Within r2SCAN meta-GGA, S replacing Te (STe) (8-fold site) in Y7Co2Te2 (Imm2) (1 in 6) is found to have a density of states N(E) averaged over approximately EF ± 0.4 eV of 0.839 states/eV per atom. Neutral In on the Mg site (InMg) (site 3 of 3) in Mg5In (Cmmm) (36-atom cell) was studied in HSE06 hybrid DFT, where its density of states N(E) averaged over approximately EF ± 0.4 eV equals 0.373 states/eV per atom. Within r²SCAN+SOC, Sc5Sb3S (P-31m) is found to have a density of states N(E) averaged over approximately EF ± 0.4 eV of 0.681 states/eV per atom. MgCr5Te8 (F-43m) was studied in TPSS, where its density of states N(E) averaged over approximately EF ± 0.4 eV equals 0.281 states/eV per atom, its spin polarisation near the Fermi level equals 89.43 % and its maximum atom-resolved spin moment equals 3.726 μ_B. L12 Ni3Ge was studied in HISS, where its density of states N(E) averaged over approximately EF ± 0.4 eV equals 0.414 states/eV per atom. Within r2SCAN meta-GGA, delta2-MoN is found to have a density of states N(E) averaged over approximately EF ± 0.4 eV of 0.467 states/eV per atom. Sb replacing Se (SbSe) (site 4 of 8) in WTiMo2Se8 (Cm) (1 in 16) was studied in GFN1-xTB (tight binding) (remark: doubtful: the cell isn't fully relaxed), where its density of states N(E) averaged over approximately EF ± 0.4 eV equals 0.670 states/eV per atom. A neutral Hf vacancy in HfTi2N3 (P4/nmm) (48-atom cell) was studied in DFT (PBEsol), where its density of states N(E) averaged over approximately EF ± 0.4 eV equals 0.354 states/eV per atom. Within DFT (PBEsol), Cu2CrSnS4 (P-42m) is found to have a density of states N(E) averaged over approximately EF ± 0.4 eV of 0.445 states/eV per atom, a spin polarisation near the Fermi level of 51.61 % and a maximum atom-resolved spin moment of 2.787 μ_B. Within r²SCAN+rVV10, neutral S on the Te site (STe) (site 1 of 2) in Sn4AsTe2S (P2/m) (32-atom cell) is found to have a density of states N(E) averaged over approximately EF ± 0.4 eV of 0.346 states/eV per atom. A neutral Al vacancy in Hf2Ti3Al2C3 (R-3m) (40-atom cell) was studied in DFT (PBEsol), where its density of states N(E) averaged over approximately EF ± 0.4 eV equals 0.408 states/eV per atom. A neutral Te-on-Ti antisite (next to 6 Se) in ZrTiSe3Te (Pm) (24-atom cell) was studied in HSE06+D3(BJ), where its density of states N(E) averaged over approximately EF ± 0.4 eV equals 0.157 states/eV per atom. Within DFT (PBEsol), Ge replacing As (GeAs) in BaCu6As2 (P4/mmm) (1 in 8) is found to have a density of states N(E) averaged over approximately EF ± 0.4 eV of 0.318 states/eV per atom. Ta3Fe (Pm-3n) was studied in optB88-vdW, where its density of states N(E) averaged over approximately EF ± 0.4 eV equals 0.775 states/eV per atom. La2Cu4Zn3In (P-4m2) was studied in r2SCAN meta-GGA, where its density of states N(E) averaged over approximately EF ± 0.4 eV equals 0.629 states/eV per atom. A neutral Al-on-Rh antisite in W2RhAl5 (P4/mmm) (32-atom cell) was studied in SCAN, where its density of states N(E) averaged over approximately EF ± 0.4 eV equals 0.464 states/eV per atom. Within DFT (PBEsol), Ir12NiRu3 (Immm) is found to have a density of states N(E) averaged over approximately EF ± 0.4 eV of 0.980 states/eV per atom and an energy relative to the composition-weighted average of Ir3Ni and Ir3Ru in their I4/mmm forms of 4.571 meV per atom. Au substituting for Co in La5CoSn (P4/mmm) (1 in 4) was studied in r2SCAN meta-GGA, where its density of states N(E) averaged over approximately EF ± 0.4 eV equals 1.117 states/eV per atom. A neutral Lu-site vacancy (VLu) in LuPtAl (Pnma) (24-atom cell) was studied in DFT (PBEsol), where its density of states N(E) averaged over approximately EF ± 0.4 eV equals 0.463 states/eV per atom. Within r2SCAN meta-GGA, Ca3FeO (Pm-3m) is found to have a density of states N(E) averaged over approximately EF ± 0.4 eV of 1.237 states/eV per atom, a spin polarisation near the Fermi level of -60.29 % and a maximum atom-resolved spin moment of 3.040 μ_B. Hf2WTiO8 (Pm) was studied in r2SCAN meta-GGA, where its density of states N(E) averaged over approximately EF ± 0.4 eV equals 0.190 states/eV per atom, its spin polarisation near the Fermi level equals 95.30 % and its maximum atom-resolved spin moment equals 0.773 μ_B. Within HSE06 hybrid DFT, P substituting for S in Cs2WSBr5 (I4mm) (1 in 4) is found to have a density of states N(E) averaged over approximately EF ± 0.4 eV of 0.232 states/eV per atom. Within HSE06 hybrid DFT, Nb replacing Mo (NbMo) in WMo2Cr (P4/mmm) (1 in 16) is found to have a density of states N(E) averaged over approximately EF ± 0.4 eV of 0.404 states/eV per atom. Within GAM, neutral Zn on the Y site (ZnY) (next to 2 Se, 3 Te and 1 Zn) in Y8ZnTe4Se3 (R-3m) (32-atom cell) is found to have a density of states N(E) averaged over approximately EF ± 0.4 eV of 0.441 states/eV per atom.